Computed values

Ru(0001) surface with a monolayer of hydrogen adsorbed at fcc hollow sites, surface Ru atom (bonded to 2 H and 9 Ru, and to O of the adsorbate; level with the adsorbate-free surface's top heavy atom) beside intact adsorbed SO2, coverage = 0.99/nm2
functional: r2SCAN on r2SCAN+rVV10 geometries
remark: a bond of the surface opens
ground-state Bader charge of Ru: 0.28 e
Bader charge on Ru in the core-hole state, including the charge of the hole: -0.04 e